First-principles data

When the (101) surface of Pt5Zn4Ga [P4/mmm] (5.6 Å film) is calculated with HSE06 hybrid DFT (remark: doubtful), the work function φ is 4.4 eV.
We ran HSE06 hybrid DFT on the (110) surface of V2MoMn [F-43m] (10.4 Å thick) and found that its work function φ is 4.8 eV.